Computed values

According to DFT (PBEsol), indium on the tin site in SnSi5C6 (P3m1) (1 in 4) (remark: doubtful) has a substitution energy E_sub of 0.66 eV. At the DFT (PBE) level, bismuth on the tin site in SnGe7 (P3m1) (1 in 4) (remark: doubtful: it includes the strain energy of another functional's geometry) shows a substitution energy E_sub of 0.76 eV. At the SevenNet-l3i5 (machine-learned potential) level, antimony on the silicon site (site 2 of 5) in Ge3Si5 (R3m) (1 in 20) shows a substitution energy E_sub of 0.83 eV. According to DFT (r2SCAN), Pb substituting for In in LuAu2In (Fm-3m) (1 in 8) has a substitution energy E_sub of 0.65 eV. According to rev-vdW-DF2, bismuth on the germanium site (site 1 of 2) in Ge3SiO8 (C2/m) (1 in 9) (remark: doubtful: it includes the strain energy of another functional's geometry) has a substitution energy E_sub of 4.43 eV. According to DFT (PBEsol), nitrogen on the hydrogen site in fluorite-type TiH2 (1 in 16) has a substitution energy E_sub of -0.97 eV. According to PET-OMat-S (machine-learned potential), tin on the antimony site in In4P2AsSb (P1) (1 in 4) has a substitution energy E_sub of 0.71 eV. According to DFT (LDA), Te substituting for Sb in ZnSnSb2 (I-42d) (1 in 16) (remark: doubtful: it includes the strain energy of another functional's geometry) has a substitution energy E_sub of -0.03 eV. At the DFT (r2SCAN) level, antimony on the tin site (site 2 of 2) in Sn2Si3Ge5 (Cm) (1 in 6) (remark: doubtful: it includes the strain energy of another functional's geometry) shows a substitution energy E_sub of 0.65 eV. At the PBE+D3(BJ) level, Si substituting for As (site 1 of 2) in Ga2Al2As3Sb (C2) (1 in 12) (remark: doubtful: it includes the strain energy of another functional's geometry) shows a substitution energy E_sub of 1.50 eV. According to DFT (r2SCAN), Ga substituting for Si in YScSi2O7 (C2) (1 in 6) has a substitution energy E_sub of 5.88 eV. According to SevenNet-0 (machine-learned potential), barium on the cesium site in vacancy-ordered double perovskite Cs2SnCl6 (1 in 8) has a substitution energy E_sub of -2.01 eV. According to DFT (PBEsol), germanium on the phosphorus site in AlGa3P4 (P-42m) (under +2.4% of biaxial strain in the (001) plane, 1 in 16) has a substitution energy E_sub of 1.68 eV. According to DFT (r2SCAN), As substituting for P in Pd5InP (P4/mmm) (1 in 4) has a substitution energy E_sub of 0.54 eV. At the PET-MAD-S 1.6 (machine-learned potential) level, germanium on the phosphorus site in wurtzite AlP (1 in 18) shows a substitution energy E_sub of 2.74 eV. At the PBE+D4 level, arsenic on the sulfur site (next to 1 Cd and 3 Zn) in Cd4Zn2S3Se3 (P3m1) (1 in 9) (remark: doubtful: it includes the strain energy of another functional's geometry) shows a substitution energy E_sub of 2.28 eV. According to DFT (LDA), phosphorus on the sulfur site (next to 3 Mo) in TiMoS4 (P-6m2) (1 in 16) (remark: doubtful: it includes the strain energy of another functional's geometry) has a substitution energy E_sub of 1.78 eV. At the PET-OMAD-S (machine-learned potential) level, Al substituting for Si in WSiC2 (P63mc) (1 in 8) shows a substitution energy E_sub of 0.38 eV. According to MACE-MPA-0 (machine-learned potential), Si substituting for Al (site 3 of 3) in Al7Te10 (R32) (1 in 14) has a substitution energy E_sub of 0.75 eV. According to PET-OMat-S+D3(BJ) (machine-learned potential), bromine on the sulfur site in Ga4TeSe2S (P3m1) (1 in 4) has a substitution energy E_sub of 0.48 eV. At the PBE+D3 level, indium on the mercury site (next to 3 Se and 1 Te) in Hg2SeTe (R3m) (1 in 14) (remark: doubtful: it includes the strain energy of another functional's geometry) shows a substitution energy E_sub of -0.62 eV. At the DFT (PBE) level, silver on a lattice site in hcp Cd (P63/mmc) (1 in 36) shows a substitution energy E_sub of -0.10 eV. At the PBEsol+D3(BJ) level, zinc on the aluminum site in BAlP2 (P-4m2) (1 in 8) (remark: doubtful: it includes the strain energy of another functional's geometry) shows a substitution energy E_sub of 0.69 eV. According to DFT (LDA), S substituting for Cl in Rb2ClI (P4/mmm) (1 in 8) (remark: doubtful: it includes the strain energy of another functional's geometry) has a substitution energy E_sub of 3.28 eV.